{"compound": "slab model of the tetragonal HfO2 (110) surface (P42/nmc, free-standing, 6 cation layers)", "system": "hkl in the 3.6 × 3.6 × 5.2 Å cell setting, 2 NH3/26 Å² adsorbed on each face", "method": "r²SCAN+rVV10", "remark": "not checked against measurements; the film left that phase as it relaxed, and what it became depends on the search; the phase may yet survive in DFT", "excess stress per face along the cell's 5.04 Å edge (positive if tensile) [N/m]": -5.52, "excess stress per face perpendicular to the cell's 5.04 Å edge (positive if tensile) [N/m]": -0.68, "magnitude of the shear excess stress per face along the cell's 5.04 Å edge [N/m]": 0.78}
{"compound": "isolated slab with 8 metal-atom layers built from bulk ferroelectric Pca21 Hf0.5Zr0.5O2 in the (101) orientation", "system": "polar axis: c, ordering: alternate Hf/Zr planes, surface substitution: O → 2 F, count on each face: 2 per 37 Å² cell", "method": "r²SCAN+rVV10", "remark": "not checked against measurements; includes the effect of the field from its faces' net charge; it may have no barrier to the lower form; only metastable", "excess stress per face along the cell's 5.04 Å edge (positive if tensile) [N/m]": -1.78, "excess stress per face perpendicular to the cell's 5.04 Å edge (positive if tensile) [N/m]": -1.54, "magnitude of the shear excess stress per face along the cell's 5.04 Å edge [N/m]": 0.28}